Computed values

According to r2SCAN, the Zn-decorated (11-21)[1-100] symmetric tilt grain boundary in hcp Ru (occupying Ru lattice sites, 2.39 solutes per nm²) has a minimum Zn–Ru separation of 2.52 angstrom, a zinc solute charge by Bader partitioning of 0.32 e and a segregation-induced normal expansion of the grain boundary, relative to the undecorated boundary of -0.01 angstrom.